[HSE] trigonal BiI3 (bismuth iodide) (P-31m, #162), two-dimensional (2D) nanosheet, 2-layer: CBM depth below vacuum = 3.88 eV
[GGA-PBEsol] trigonal MnZnSe2(11-20) slab (P3m1, #156), 6.1 Å thick: CBM depth below vacuum = 4.62 eV